First-principles data

the reaction AlH(CH3)2* → AlH(CH3)* + CH3* on Al-terminated Al3Ta(110) precovered with 3.6 N(CH3)2 per nm², 1.4 nm² cell
functional: RPBE//rev-vdW-DF2
remark: the layer rearranges into a higher form than its reference, and a lower one may exist; only an estimate, as no saddle converged; the reactant is unbound in this method, so this means little
forward barrier Ea,fwd, referenced to the adsorbed reactant: 0.06 eV

H_i in a-In-Ga-Zn-O (In:Ga:Zn = 5:1:6), 162-atom sample no. 7
functional: HISS + transition-state theory with r2SCAN prefactors
remark: a learned potential made the glass; the activation energy is too high, to judge by measurements
log10 D_eff [cm²/s] (T = 200 °C, EF = CBM, trapping at q = -1): -15.2

the reaction Al(N(CH3)2)2(EtCp)* → Al(N(CH3)2)2* + (EtCp)* on Al/Ru-terminated RuAl(110)
functional: harmonic transition-state theory on optB88-vdW//rev-vdW-DF2
remark: the same calculation in rev-vdW-DF2 missed its lab check on barriers; an adsorbate's ring lies on the surface, and has nearly left its metal
log10 of the forward rate constant in s⁻¹ at 200 °C: 5.6
log10 of the forward rate constant in s⁻¹ at 300 °C: 7.1
log10 of the forward rate constant in s⁻¹ at 400 °C: 8.1

4H-carborundum, vanadium-on-Si substitution adjacent to an As-on-Si substitution, 4H polytype, charge 0, spin 1, on the hexagonal site of Si and the quasi-cubic site of Si, about Cs symmetry, nucleus: Si with 4 C at 1.84 to 1.90 Å, 3.09 Å from the atom with the most spin, mean of 2 alike
functional: r2SCAN on HSE06 geometries
remark: the isotropic part lacks core polarization
²⁹Si isotropic hf coupling (Axx + Ayy + Azz)/3: -17.8 MHz
²⁹Si anisotropic HFCC A_aniso (A∥ = A_iso + 2A_aniso): -0.86 MHz

Al4Sb3As (space group P-43m), interstitial O, an ordered alloy
functional: HSE06 hybrid DFT
remark: a lower state may be missing; a further charge may be stable; this method missed its lab check
minimum stable charge q_min: -2 e

non-crystalline In–Ga–Zn oxide with [In]:[Ga]:[Zn] = 3:1:1, O atom (bonded to 3 In and 1 Zn; 2.58 Å from the defect) at an O vacancy (charge +2; the missing O was bonded to 2 In, 1 Ga and 1 Zn; nearest metals Zn at 2.3 Å, In at 2.5 Å, In at 2.7 Å, Ga at 2.9 Å and In at 3.1 Å)
functional: HSE06 on r2SCAN geometries
remark: such values missed their lab check; a learned potential made the glass
C_Q(¹⁷O): 3.64 MHz

NaCl-type Zn0.67Mg0.33O with Ga on 4.17% of cation sites, compensated by 2.08% cation-site vacancies, stress-free, one quasi-random Zn29Mg16Ga2O48 cell
functional: DFT-LDA
remark: the same calculation in r2SCAN+rVV10 missed its lab check
relative energy with respect to the wurtzite phase: 19.2 meV per formula unit

anatase TiO2 with 1 Al for Ti and 1 P for Ti in 16 formula units, lowest arrangement found, stress-free, space group P1, the ideal anatase cell's axes a ≤ b, single domain at 0 K and fixed strain
functional: r2SCAN+rVV10 with PBEsol's Born charges and ε∞
remark: this method missed its lab check; the cell is polar, so this may be a frozen ferroelectric's response
εs along a: 39.6

unfunctionalized RuO2(110), ordered monolayer of the alcohol C8H18O (R-OH → RO* + H*, R = octyl, H* on a surface anion), 2.55 molecules per nm², 1 per cell
functional: rev-vdW-DF2
remark: not checked against measurements; r2SCAN+rVV10's magnetism here may be an artefact
surface work function prior to functionalisation: 5.68 eV

non-crystalline Ga-Zn oxide of metal composition Ga:Zn = 1:5, O atom (bonded to 4 Zn; 3.13 Å from the defect) at an O vacancy holding two H (charge 0; as two H on metals; the missing O was bonded to 4 Zn; nearest metals Zn at 2.0 Å, Zn at 2.1 Å, Zn at 2.4 Å, Zn at 2.8 Å and Zn at 2.9 Å)
functional: LAK on r2SCAN geometries
remark: such values missed their lab check; a learned potential made the glass; includes a lasting rearrangement of the glass
C_Q(¹⁷O): 2.01 MHz

pristine (110) facet of rutile-phase GeO2, etch step *GeF3 + HF(g) → *GeF3-F + H (on 1 O) (HF splitting its H-F bond; once the site has reacted with 3 HF), 1.07 nm² cell
functional: HSE06-D3(BJ)//r2SCAN+rVV10
remark: sensitive to the slab's thickness
calculated initial thin-slab band gap including surface states: 3.49 eV
E_HOMO − E_vac of the slab before reaction: -8.76 eV
slab LUMO energy vs. vacuum before the reaction step: -5.27 eV
calculated HOMO–LUMO gap of the thin slab with the reaction products adsorbed, including surface states: 3.51 eV

Sn(OH)3-OSn(OH)3 + NH2OH(aq) (Sn–O cleavage, attack via the etchant's O, SnO2 cluster model), 3 further explicit waters, etchant at 1 mol/L, a path on which the metal first binds the new group
functional: PBE0-D3(BJ)/SMD//B3LYP-D4
remark: this method missed its lab check; the metal has fewer neighbors than in many solids, so may react far more easily than its film; the metal may hold too few waters; ωB97M-V's barriers on metals are below measured ones; forms with a further bridge, which can be much lower, were left out
effective activation Gibbs energy at 25 °C (maximum rise above the lowest preceding minimum, reactants included): 35.0 kJ/mol
common logarithm of the transition-state theory (TST) rate per bond per second in 1 molar etchant at 25 °C: 6.7